First-principles data

We ran r²SCAN on RuSc8Sn2 [Immm, orthorhombic] and found that its volume is 22 Å³/atom.
When Cu3Pt4Si [I4/mmm, tetragonal] is calculated with r²SCAN, the volume is 13 Å³/atom.
We ran r²SCAN on Al7Au2Y3 [R-3m, rhombohedral] and found that its volume is 19 Å³/atom.
When K8H3Br4Cl [R-3m] is calculated with r2SCAN+rVV10, the volume is 30 Å³/atom.
We ran r²SCAN on Mo11Ti [Cmmm, orthorhombic] and found that its volume is 16 Å³/atom.
When AlGaMg4Pt2 [P-6m2, hexagonal] is calculated with r²SCAN, the volume is 18 Å³/atom.
We ran r2SCAN+U on Ba2CaCuF14Mn2 [C2/c, monoclinic] and found that its volume is 14 Å³/atom.
We ran r2SCAN+U on NaO5UV [C2/c, monoclinic] and found that its volume is 15 Å³/atom.
When CaRhCuSi2 [I-4m2] is calculated with r²SCAN, the volume is 16 Å³/atom.
When Bi2Sn2Te2S3 [P-3m1] is calculated with r2SCAN+rVV10, the volume is 28 Å³/atom.
When NaO2Pu [C2/c, monoclinic] is calculated with r2SCAN+U, the volume is 15 Å³/atom.
We ran r2SCAN+rVV10 on BiNpRb2S4 [P2/m, monoclinic] and found that its volume is 29 Å³/atom.